First-principles data

Ir2Co2SiGe (P4/nmm, No. 129), 2 + 2 superlattice by r2SCAN => enthalpy of formation -0.22 eV atom⁻¹